Q: What does PBEsol give for TiNbGe in #59?
A: The volumetric mass density is 7.121 g/cm3, the average nearest-neighbor distance ⟨dNN⟩ is 2.607 Å, the a-axis lattice constant is 3.521 Å, the cell length b is 3.928 Å, the lattice constant c is 7.197 Å and the mean Nb-site bond distance (CN = 10) is 2.772 Å.

Q: What does r2SCAN give for CsTlCu2Br2Cl2 in C2?
A: The volumetric mass density is 4.381 g/cm3, the average nearest-neighbor distance ⟨dNN⟩ is 2.468 Å, the a-axis lattice constant is 11.09 Å, the cell length b is 8.312 Å, the lattice constant c is 7.683 Å and the conventional unit-cell parameter β is 131.9 °.